Computed values

r2SCAN+rVV10 gives IrAsS4 in C2/m an As-site Vzz of -8.21 ×10²¹ V/m², an asymmetry parameter η of the As EFG tensor of 0.38, a modulus of the arsenic nuclear quadrupole coupling e²Qq/h of 61.7 MHz and a highest nuclear quadrupole resonance frequency of arsenic of 31.6 MHz.

r2SCAN predicts that La2SeSF2 in P4mm has a Se-site Vzz of -4.84 ×10²¹ V/m², an asymmetry parameter η of the Se EFG tensor of 0.00, a S-site Vzz of -2.06 ×10²¹ V/m², an asymmetry parameter η of the S EFG tensor of 0.00, a modulus of the sulfur nuclear quadrupole coupling e²Qq/h of 3.46 MHz and a highest nuclear quadrupole resonance frequency of sulfur of 1.73 MHz.

r2SCAN+rVV10 predicts that Al4SbAs3 in P-43m has an Al-site Vzz of -0.21 ×10²¹ V/m², an asymmetry parameter η of the Al EFG tensor of 0.00, a modulus of the aluminum nuclear quadrupole coupling e²Qq/h of 0.742 MHz, a highest nuclear quadrupole resonance frequency of aluminum of 0.223 MHz, a Sb-site Vzz of 0.00 ×10²¹ V/m² and an As-site Vzz of 3.13 ×10²¹ V/m².

r2SCAN predicts that ScCrRu2C in P4/mmm has a C-site Vzz of -0.48 ×10²¹ V/m² and an asymmetry parameter η of the C EFG tensor of 0.00.

r2SCAN+rVV10 predicts that Y3Au3Bi4 in I-43d has an Y-site Vzz of 2.28 ×10²¹ V/m², an asymmetry parameter η of the Y EFG tensor of 0.00, a Bi-site Vzz of -42.7 ×10²¹ V/m², an asymmetry parameter η of the Bi EFG tensor of 0.00, a modulus of the bismuth nuclear quadrupole coupling e²Qq/h of 436 MHz and a highest nuclear quadrupole resonance frequency of bismuth of 72.7 MHz.

r2SCAN predicts that Ni2SbTe in Pbcm has a Sb-site Vzz of 9.99 ×10²¹ V/m², an asymmetry parameter η of the Sb EFG tensor of 0.20, a modulus of the antimony nuclear quadrupole coupling e²Qq/h of 131 MHz, a highest nuclear quadrupole resonance frequency of antimony of 39.0 MHz, a Te-site Vzz of -1.52 ×10²¹ V/m² and an asymmetry parameter η of the Te EFG tensor of 0.23.

r2SCAN gives RhZn2 in Fddd a Rh-site Vzz of -2.74 ×10²¹ V/m², an asymmetry parameter η of the Rh EFG tensor of 0.60, a Zn-site Vzz of -4.65 ×10²¹ V/m², an asymmetry parameter η of the Zn EFG tensor of 0.75, a modulus of the zinc nuclear quadrupole coupling e²Qq/h of 13.7 MHz and a highest nuclear quadrupole resonance frequency of zinc of 3.78 MHz.

r2SCAN gives Ca2Ag3Ge2 in C2/m a Ca-site Vzz of 1.07 ×10²¹ V/m², an asymmetry parameter η of the Ca EFG tensor of 0.33, a modulus of the calcium nuclear quadrupole coupling e²Qq/h of 1.06 MHz, a highest nuclear quadrupole resonance frequency of calcium of 0.225 MHz, a Ge-site Vzz of 8.93 ×10²¹ V/m² and an asymmetry parameter η of the Ge EFG tensor of 0.96.

r2SCAN predicts that MgZn2SeO6 in C2/c has a Mg-site Vzz of 1.55 ×10²¹ V/m², an asymmetry parameter η of the Mg EFG tensor of 0.28, a modulus of the magnesium nuclear quadrupole coupling e²Qq/h of 7.48 MHz, a highest nuclear quadrupole resonance frequency of magnesium of 2.21 MHz, a Zn-site Vzz of 3.18 ×10²¹ V/m² and an asymmetry parameter η of the Zn EFG tensor of 0.93.

r2SCAN predicts that Ca3AgGa3Ge2 in P-62m has a Ga-site Vzz of -4.98 ×10²¹ V/m², an asymmetry parameter η of the Ga EFG tensor of 0.03, a modulus of the gallium nuclear quadrupole coupling e²Qq/h of 20.6 MHz, a highest nuclear quadrupole resonance frequency of gallium of 10.3 MHz, a Ge-site Vzz of -15.1 ×10²¹ V/m² and an asymmetry parameter η of the Ge EFG tensor of 0.00.

r2SCAN gives MgFeAl4 in Pmma a Mg-site Vzz of -1.24 ×10²¹ V/m², an asymmetry parameter η of the Mg EFG tensor of 0.24, a modulus of the magnesium nuclear quadrupole coupling e²Qq/h of 5.98 MHz, a highest nuclear quadrupole resonance frequency of magnesium of 1.77 MHz, a Fe-site Vzz of 4.07 ×10²¹ V/m² and an asymmetry parameter η of the Fe EFG tensor of 0.51.

r2SCAN gives Na8TiP4 in Fd-3m a Ti-site Vzz of 0.00 ×10²¹ V/m², a P-site Vzz of -1.52 ×10²¹ V/m² and an asymmetry parameter η of the P EFG tensor of 0.00.

r2SCAN gives Ca6Ga5Al in Cmmm an Al-site Vzz of 0.12 ×10²¹ V/m², an asymmetry parameter η of the Al EFG tensor of 0.92, a modulus of the aluminum nuclear quadrupole coupling e²Qq/h of 0.419 MHz and a highest nuclear quadrupole resonance frequency of aluminum of 0.112 MHz.

r2SCAN+rVV10 gives C36H42Cr in C2 a Cr-site Vzz of 6.15 ×10²¹ V/m², an asymmetry parameter η of the Cr EFG tensor of 0.03, a modulus of the chromium nuclear quadrupole coupling e²Qq/h of 22.3 MHz and a highest nuclear quadrupole resonance frequency of chromium of 11.2 MHz.

r2SCAN gives GdBi2O4Br in P4/mmm a Br-site Vzz of 3.11 ×10²¹ V/m², an asymmetry parameter η of the Br EFG tensor of 0.00, a modulus of the bromine nuclear quadrupole coupling e²Qq/h of 23.2 MHz and a highest nuclear quadrupole resonance frequency of bromine of 11.6 MHz.

r2SCAN gives HfCu2Ga3 in Cmmm a Hf-site Vzz of -5.34 ×10²¹ V/m², an asymmetry parameter η of the Hf EFG tensor of 0.02, a modulus of the hafnium nuclear quadrupole coupling e²Qq/h of 435 MHz, a highest nuclear quadrupole resonance frequency of hafnium of 93.3 MHz, a Cu-site Vzz of 2.10 ×10²¹ V/m² and an asymmetry parameter η of the Cu EFG tensor of 0.02.

r2SCAN predicts that Hf6CoRu5 in Immm has a Co-site Vzz of 0.16 ×10²¹ V/m², an asymmetry parameter η of the Co EFG tensor of 0.89, a modulus of the cobalt nuclear quadrupole coupling e²Qq/h of 1.63 MHz and a highest nuclear quadrupole resonance frequency of cobalt of 0.320 MHz.

r2SCAN gives Sr6Zn5In in Cmmm an In-site Vzz of -2.12 ×10²¹ V/m², an asymmetry parameter η of the In EFG tensor of 0.41, a modulus of the indium nuclear quadrupole coupling e²Qq/h of 39.5 MHz and a highest nuclear quadrupole resonance frequency of indium of 6.49 MHz.

r2SCAN predicts that Ti4W2C3As3 in C2/c has a W-site Vzz of 5.90 ×10²¹ V/m² and an asymmetry parameter η of the W EFG tensor of 0.43.

r2SCAN predicts that Sr3UZr2N6 in C2/m has a Zr-site Vzz of 4.52 ×10²¹ V/m², an asymmetry parameter η of the Zr EFG tensor of 0.01, a modulus of the zirconium nuclear quadrupole coupling e²Qq/h of 19.2 MHz and a highest nuclear quadrupole resonance frequency of zirconium of 5.77 MHz.

r2SCAN gives Ca3RhAl3Si2 in P-62m an Al-site Vzz of -1.65 ×10²¹ V/m², an asymmetry parameter η of the Al EFG tensor of 0.45, a modulus of the aluminum nuclear quadrupole coupling e²Qq/h of 5.84 MHz, a highest nuclear quadrupole resonance frequency of aluminum of 1.69 MHz, a Si-site Vzz of -4.80 ×10²¹ V/m² and an asymmetry parameter η of the Si EFG tensor of 0.00.

r2SCAN predicts that YCo4B4 in P4_2/nmc has an Y-site Vzz of -4.00 ×10²¹ V/m², an asymmetry parameter η of the Y EFG tensor of 0.02, a Co-site Vzz of -2.16 ×10²¹ V/m², an asymmetry parameter η of the Co EFG tensor of 0.81, a modulus of the cobalt nuclear quadrupole coupling e²Qq/h of 22.0 MHz and a highest nuclear quadrupole resonance frequency of cobalt of 4.38 MHz.

r2SCAN predicts that LaY2Mg3Rh2Pt in Amm2 has a La-site Vzz of -4.87 ×10²¹ V/m², an asymmetry parameter η of the La EFG tensor of 0.09, a modulus of the lanthanum nuclear quadrupole coupling e²Qq/h of 24.2 MHz, a highest nuclear quadrupole resonance frequency of lanthanum of 5.19 MHz, an Y-site Vzz of -1.86 ×10²¹ V/m² and an asymmetry parameter η of the Y EFG tensor of 0.80.

r2SCAN+rVV10 gives CsEuCl3 in Pm-3m a Cs-site Vzz of 0.00 ×10²¹ V/m², a Eu-site Vzz of 0.00 ×10²¹ V/m², a Cl-site Vzz of 1.33 ×10²¹ V/m², an asymmetry parameter η of the Cl EFG tensor of 0.00, a modulus of the chlorine nuclear quadrupole coupling e²Qq/h of 2.62 MHz and a highest nuclear quadrupole resonance frequency of chlorine of 1.31 MHz.